r²SCAN predicts that orthorhombic sodium cuprate(III) (Cmcm) has a density ρ of 3.82 g/cc, an energy above the lowest-energy combination of other phases of 9 meV atom⁻¹ and a cohesive energy of 3.81 eV per atom.
HSE06 predicts that tetragonal ordered Ba$_{0.5}$Sr$_{0.5}$F$_2$ (P4/mmm) has a theoretical E$_g$^dir of 8.75 eV.
r²SCAN+rVV10 predicts that tetragonal La$_4$SnO$_4$Cl$_2$ (I4/mmm) has a formation enthalpy of -3.22 eV per atom.
r²SCAN gives orthorhombic La$_{12}$MgSi$_5$ (Immm) a density ρ of 5.42 g/cc, an energy above the lowest-energy combination of other phases of 45 meV atom⁻¹, a cohesive energy of 4.49 eV per atom and a total DOS at the Fermi energy of 0.82 per eV per atom.
r²SCAN gives orthorhombic Ba$_6$Ti$_4$Nb$_4$O$_{19}$ (Fmm2) a magnetization M of 0.00 Bohr magnetons per atom.
r²SCAN+rVV10 gives orthorhombic ZnAl$_2$SeS$_3$ (Pnma) a formation enthalpy of -1.07 eV per atom.
r²SCAN+rVV10 gives orthorhombic Al$_{12}$O$_{17}$ (Cmcm) a density ρ of 3.22 g/cc, an energy above the lowest-energy combination of other phases of 128 meV atom⁻¹ and a cohesive energy of 6.38 eV per atom.
r²SCAN gives monoclinic Pt$_2$Ge$_5$(30$\bar{1}$) (C2/c) a surface energy γ of 0.73 J/m2.